First-principles data

crystal	space group	case	functional	result
TaW	P2/m, monoclinic	(010)-oriented surface, thickness t = 20.4 Å	r²SCAN	vacuum work function 4.83 eV
hexagonal GeSb2Te4	R-3m	(10-11) surface, 11.2 Å film	GGA-PBEsol	electronic DOS in a window of about ±0.2 eV centered on the Fermi energy 0.436 states/eV per atom